DFT results

| Compound | Case | Theory | Remark | Result |
|---|---|---|---|---|
| a free-standing (0001) film of 6 cation layers cut from wurtzite (P63mc) GaN | 2×2 cell, with 3 × (OH⁻ added on the positive face and H⁺ added on the negative face) per 35 Å² cell | r2SCAN+rVV10 | not checked against measurements | avg. N bond length (N CN = 4, positive polar face) 1.95 Å; ⟨q_Bader⟩ of N_4c at the positive polar surface -1.60 e; average M–OH bond length for OH attached to 1 metal center at the P+ surface 1.84 Å; mean net charge from Bader analysis of OH with 1 cation neighbour on the polarisation's positive face -0.66 e; mean metal–OH distance for OH bonded to 2 metal atoms at the positive polar face 2.01 Å; mean Bader charge on OH bonded to 2 cations at the positive polar face -0.63 e |
| freestanding HfO2 membrane with (001) faces and 6 cation layers, derived from the polar oIII polymorph (Pca2_1) | polar axis c, with 1 × (3 O replaced by 2 N) on each face per 26 Å² cell, faces named by its polarization as cut | r2SCAN+rVV10 | not checked against measurements; the film left that phase as it relaxed, and what it became depends on the search | avg. N bond length (N CN = 4, positive polar face) 2.19 Å; ⟨q_Bader⟩ of N_4c at the positive polar surface -1.73 e; avg. O bond length (O CN = 2, positive polar face) 2.02 Å; ⟨q_Bader⟩ of O_2c at the positive polar surface -1.29 e |
| a free-standing (100) film of 6 cation layers cut from polar orthorhombic (Pca21) Hf0.5Zr0.5O2 | polar axis c, Hf and Zr in alternate planes, with 1 × (3 O replaced by 2 N) on each face per 26 Å² cell | r2SCAN+rVV10 | not checked against measurements | mean bond length of N bound to 4 cations (inside the film) 2.04 Å; mean Bader charge of N bound to 4 cations (inside the film) -1.60 e |
| free-standing (100) slab of tetragonal (P42/nmc) ZrO2 with 8 cation layers | indexed on a 3.6 × 3.6 × 5.2 Å cell, with 1 × (O replaced by NH) on each face per 37 Å² cell | r2SCAN+rVV10 | not checked against measurements; it may have no barrier to the lower form; only metastable | mean bond length of N bound to 4 cations (inside the film) 2.15 Å; mean Bader charge of N bound to 4 cations (inside the film) -1.64 e |
| substrate-free film with 6 layers of cations cut parallel to (001) from a theta-phase Al2O3 crystal (C2/m) | indexed on a 11.8 × 2.9 × 5.6 Å cell, 2×1 cell, with 1 × (3 O replaced by 2 N) on each face per 34 Å² cell | r2SCAN+rVV10 | not checked against measurements | mean bond length of N bound to 4 cations (inside the film) 1.85 Å; mean Bader charge of N bound to 4 cations (inside the film) -2.37 e |
| unsupported w-AlN(10-10) film (P6_3mc, 6 cation layers) | 2×1 cell, with 3 H2O taken up on each face per 31 Å² cell | r2SCAN+rVV10 | not checked against measurements | average bond length of 4-fold coordinated surface N 1.90 Å; mean net Bader charge of surface N coordinated to 4 metal atoms -2.41 e; average M–NH2 bond length for surface NH2 coordinated to 1 cation 1.79 Å; net Bader charge averaged over surface NH2 units each bonded to 1 metal ion -0.78 e; mean net charge (Bader) on surface NH3 with no bonded cation neighbours 0.03 e; average bond length of 3-fold coordinated surface O 1.82 Å |